First-principles data

* Na6RhH8 (space group Fm-3m): r2SCAN with the coupling to phonons γ (r2SCAN) 5.03 mJ/(mol K²)
* Mn4CoN5 (space group I4/m, tetragonal): DFT-r2SCAN maximum local magnetic moment 3.14 Bohr magnetons, saturation magnetization 0.00 T, magnitude of the spin polarisation P at the Fermi energy 0.00 %, energetic preference for ferromagnetism over the lowest-lying alternative ordering -94 meV per magnetic atom
* calcite-type FeBO3 (space group R-3c): r2SCAN+U magnetization M 0.00 μ_B/atom
* DyS2 (space group P2_1/c, monoclinic): an independent-particle absorption spectrum (r2SCAN+rVV10, shifted to HSE06's gap) (remark: 4f levels left out) computed offset of the absorption edge above E_g 1.69 eV, double refraction for 589 nm light 0.839, refractive index n (λ = 589 nm) 3.26
* TlGeTe2(010) slab (space group P2_1/c, monoclinic): r2SCAN+rVV10 γ_surf 0.25 J m-2
* Ga2PSe (space group P42/m): r2SCAN+rVV10 formation enthalpy -0.48 eV/atom
* CuFeO(PO4) (space group Pnma): r2SCAN+U magnetization M 0.00 μ_B/atom
* Ti3GeN2 (space group P6_3/mmc, hexagonal): phonons alone in r2SCAN, at 300 K electronic mean free path ℓ at T = 300 K from r²SCAN, with any spin–orbit coupling correction included 3.8 nm, ρ_ph(300 K) from r2SCAN with any SOC correction 43.01 uOhm cm